DFT results

* LaF3 (0001), reaction La(SCH3)* + F* + CH3SH(g) → La(SCH3)2* + HF(g) at a top La atom (originally bonded to 9 F), surface area of 1.33 nm² per cell: RPBE//r²SCAN+rVV10 (remark: not checked against measurements) reaction energy of the ligand's uptake 1.06 eV